Calculated properties

[r²SCAN+rVV10] Ge-doped rocksalt Al0.67Sc0.33N with Ge on 18.8% of cation sites and charge-compensating cation vacancies on 6.25%, fully relaxed, single Al20Sc16Ge9N48 SQS: effective coordination number of aluminum = 5.4, average bond length of Al = 2.046 Å, effective coordination number of scandium = 5.7, average bond length of Sc = 2.174 Å, effective coordination number of germanium = 4.9, average bond length of Ge = 1.982 Å
[r²SCAN+rVV10] halite-type AlN with chromium replacing 50% of the host cations, fully relaxed, single Al24Cr24N48 SQS (remark: an electronic state is unsure): effective coordination number of aluminum = 6.0, average bond length of Al = 2.040 Å, effective coordination number of chromium = 6.0, average bond length of Cr = 2.070 Å, effective coordination number of nitrogen = 6.0, average bond length of N = 2.054 Å
[r²SCAN+rVV10] wurtzite AlN with 33.3% La on the cation sublattice, (0001) film, in-plane biaxial strain -2%, a single quasi-random Al32La16N48 configuration: effective coordination number of aluminum = 3.9, average bond length of Al = 1.917 Å, effective coordination number of lanthanum = 4.0, average bond length of La = 2.362 Å, effective coordination number of nitrogen = 3.0, average bond length of N = 1.941 Å
[r²SCAN+rVV10] antipolar Pbca-Hf0.5Zr0.5O2 with 6.25% of the host cations replaced by aluminum and 1.56% of the oxygen sites left vacant to compensate, coherent with the (001) plane of the polar phase at -1% biaxial strain, in its own most stable orientation, one SQS supercell (Hf15Zr15Al2O63): effective coordination number of aluminum = 4.9, average bond length of Al = 1.900 Å, effective coordination number of hafnium = 6.8, average bond length of Hf = 2.126 Å, effective coordination number of zirconium = 6.6, average bond length of Zr = 2.137 Å
[r²SCAN+rVV10] lutetium-doped zinc blende Al0.83Sc0.17N, 16.7 at.% on the cation sublattice, fully relaxed, single Al32Sc8Lu8N48 SQS: effective coordination number of aluminum = 4.0, average bond length of Al = 1.917 Å, effective coordination number of scandium = 4.0, average bond length of Sc = 2.074 Å, effective coordination number of lutetium = 4.0, average bond length of Lu = 2.150 Å
[r²SCAN+rVV10] halite-type Al0.83Sc0.17N with gadolinium replacing 8.33% of the host cations, fully relaxed, single Al36Sc8Gd4N48 SQS: effective coordination number of aluminum = 5.7, average bond length of Al = 2.061 Å, effective coordination number of scandium = 5.8, average bond length of Sc = 2.168 Å, effective coordination number of gadolinium = 5.9, average bond length of Gd = 2.286 Å
[r²SCAN+rVV10] AlN constrained to the flat-layered hexagonal structure and containing 18.8% Ca on a cation basis plus compensating V_N on 6.25% of the N sublattice, fully relaxed, single Al39Ca9N45 SQS: effective coordination number of aluminum = 4.0, average bond length of Al = 1.930 Å, effective coordination number of calcium = 3.9, average bond length of Ca = 2.253 Å, effective coordination number of nitrogen = 3.8, average bond length of N = 1.943 Å
[r²SCAN+rVV10] wurtzite Al0.67Sc0.33N with B on 8.33% of the cation sites, (0001) film at +1% biaxial strain, one quasi-random Al28Sc16B4N48 cell: effective coordination number of aluminum = 4.0, average bond length of Al = 1.909 Å, effective coordination number of scandium = 4.1, average bond length of Sc = 2.099 Å, effective coordination number of boron = 2.9, average bond length of B = 1.512 Å
[r²SCAN+rVV10] layered h-AlN (constrained flat) with 8.33% In on the cation sublattice and the dopants restricted to every other c-plane, fully relaxed Al44In4N48 supercell: effective coordination number of aluminum = 4.5, average bond length of Al = 1.952 Å, effective coordination number of indium = 4.9, average bond length of In = 2.120 Å, effective coordination number of nitrogen = 4.5, average bond length of N = 1.961 Å
[r²SCAN+rVV10] layered hexagonal (held flat) Al0.75Sc0.25N with Hf on 6.25% of the cation sites and compensating vacancies on 2.08% of the cation sites, stress-free, one quasi-random Al32Sc12Hf3N48 cell: effective coordination number of aluminum = 4.5, average bond length of Al = 1.965 Å, effective coordination number of scandium = 4.8, average bond length of Sc = 2.108 Å, effective coordination number of hafnium = 4.8, average bond length of Hf = 2.084 Å
[r²SCAN+rVV10] O-substituted wurtzite Al0.67Sc0.33N (anion-site fraction 12.5%) with compensating cation vacancies (cation-site fraction 4.17%), fully relaxed, single Al30Sc16N42O6 SQS: effective coordination number of aluminum = 4.0, average bond length of Al = 1.898 Å, effective coordination number of scandium = 4.0, average bond length of Sc = 2.067 Å, effective coordination number of nitrogen = 3.8, average bond length of N = 1.941 Å
[r²SCAN+rVV10] layered hexagonal AlN doped with 20.8 cat% Sc, held flat, fully relaxed, single Al38Sc10N48 SQS: effective coordination number of aluminum = 4.6, average bond length of Al = 1.965 Å, effective coordination number of scandium = 4.9, average bond length of Sc = 2.094 Å, effective coordination number of nitrogen = 4.6, average bond length of N = 1.987 Å